- a shorted capacitor of monoclinic (P21/c) HfO2 (001) between Ta-ended TaN(111) electrodes, 8 cation planes thick, clamped to the polar phase's lattice, twofold axis a along the polar phase's long axis, rock-salt TaN strained to fit the film, abrupt single-domain model: HSE06 band edges on the r2SCAN+rVV10 line-up (remark: this method missed its lab check) electron barrier (mean of both interfaces) 1.08 eV, hole barrier (mean of both interfaces) 4.67 eV
- breakdown of COH already adsorbed on Si/Ti-terminated Ti₅Si₃(0001) into OH* and adsorbed C: RPBE//rev-vdW-DF2 (remark: not checked against measurements; the program warned about an electronic state; an adsorbed atom has sunk below the surface) reaction energy (each species adsorbed separately) -4.21 eV
- wurtzite BeO, Ar interstitial: DFT-HSE06 (remark: the carriers may be the host's own; a lower state may be missing; the host's gap may be too narrow; this method missed its lab check) transition level above valence band (0/-2) 7.89 eV, transition level below conduction band (0/-2) 1.67 eV, transition level above valence band (-2/-4) 9.15 eV, transition level below conduction band (-2/-4) 0.42 eV
- TiSi2 [Cmcm], N trapped at a vacancy of Si, the lowest of the inequivalent Si sites, N next to 3 Si and 2 Ti, including the vacancy's formation, N taken from N2 gas, removed Si referred to the pure element: DFT-r2SCAN (remark: not checked against measurements) solution energy (without zero-point energy) 1.23 eV, solution energy (with zero-point energy) 1.26 eV
- GaP, Li dopant on a Ga site, net spin 1 μB at charge -1 and 0 μB at charge -2: DFT-r2SCAN (remark: depends on the cell's size; such values missed their lab check) emission width at 0 K (electron capture at charge -1) 0.12 eV, emission width at 0 K (hole capture at charge -2) 0.09 eV
- Cu(111) (clean surface), intact adsorbed CF3I, coverage 1.14 per nm²: r2SCAN on r2SCAN+rVV10 geometries work function with the adsorbate 4.60 eV
- 4H-SiC(0001):OH (1 OH per top Si), band of the O-H stretch of hydrogen-bonded OH bonded to Si (the highest in wavenumber of 3 such; 3 modes per cell) at the reacting site after the step O-H* + HfCl4 → O-HfCl3* + HCl, 1.0 nm² cell: DFT-PBEsol (remark: not checked against measurements; an idealized termination; the product may have lower forms; rough, from few k-points) infrared intensity (per cell, summed over both in-plane directions) 1300 km/mol
- zinc-blende AlAs [F-43m], C on As's site next to Te on As's site, charge 0, atom: Te with 4 Al at 2.67 to 2.77 Å, part of the defect: HSE06 ΔSCF on r2SCAN geometries (remark: such values missed their lab check, which had only other elements; one k-point can split like atoms by about 0.3 eV) core-level Te 3d binding-energy shift (relative to Te on As's site at charge +1) -0.38 eV
- H₃O⁺-driven hydrolytic Si–C bond breaking in aqueous solution for Si(OH)₃–CH₂F, a cluster model of an unexposed or plasma-treated low-k film, 3 further explicit waters, etchant at 1 mol/L, associative path: ωB97M-V/SMD//B3LYP-D4 (remark: this method missed its lab check; probably too high, as the hydronium must stay beside the bond) Gibbs energy of the reactant complex relative to the separated reactants (25 °C) 30.0 kJ/mol, Gibbs energy of the first transition state relative to the separated reactants (Si-O forms, 25 °C) 61.4 kJ/mol, Gibbs energy of the intermediate relative to the separated reactants (adduct, 25 °C) 54.2 kJ/mol, Gibbs energy of the second transition state relative to the separated reactants (Si-C breaks and 2 H transfers, 25 °C) 190.9 kJ/mol, Gibbs energy of the product complex relative to the separated reactants (25 °C) -70.0 kJ/mol
- vacuum-separated Hf₀.₅Zr₀.₅O₂ (111) slab containing 6 cation layers and constructed from the monoclinic structure (space group P21/c), Hf and Zr in alternate planes, bare, doped with 2 La for Hf and 1 O vacancy per 49 Å² cell, dopants in the second cation layer: r2SCAN on r2SCAN+rVV10 geometries (remark: not checked against measurements) solution energy (taking up hexagonal La2O3 and giving off monoclinic HfO2) 0.085 eV per La, change on doping in the vacuum-level step (face near the dopants minus far face) -0.73 eV
- H-saturated diamond(100)-(2×1) dimer rows, one H per dimer atom, etch step Cl2(g) → 2 Cl (near the surface, with no covalent bond to it), with none of the surface's bonds parted (the first reaction of Cl2 near the C-C dimer bond of (*C)2(*CH)CH), 1.01 nm² cell: rev-vdW-DF2//r2SCAN+rVV10 (remark: not checked against measurements) adsorption energy before reaction (negative if bound) -0.17 eV
- GeH₂(GeH₃)-GeH₃ + CH3COOOH reaction (aqueous Ge-Ge oxidation, cluster model of Ge), 3 further explicit waters, etchant at 1 mol/L, one-step oxidation: ωB97M-V/C-PCM//B3LYP-D4 (remark: this method missed its lab check; probably too high, as this functional overestimates saddles with a long O-O bond; ωB97M-V's barriers for Ge and SiGe are far above those from measured etch rates) log10 of the Eyring rate per bond in s⁻¹ (25 °C, 1 mol/L of etchant) -15.4